Computed values

* orthorhombic ordered PbS0.5Se0.5 (Fmmm), (010) surface plane, 15.0 Å slab: BEEF-vdW (remark: doubtful: it includes the strain energy of another functional's geometry) specific surface energy 0.26 J m⁻²